Calculated properties

Calculations on SrLa₂P (R3m) with MACE-MPA-0 (machine-learned potential) yield a K0 of 28 GPa. Calculations on Cr₂Ti₃Hf₂N₇ (R3m) with MACE-MPA-0 (machine-learned potential) yield a Voigt–Reuss–Hill shear modulus of 118.5 GPa, a Young's modulus (Voigt–Reuss–Hill average) of 305.0 GPa, an elastic stiffness constant C11 of 397.3 GPa, an elastic stiffness constant C12 of 159.0 GPa, an elastic stiffness constant C13 of 162.2 GPa and an elastic stiffness constant C33 of 381.4 GPa.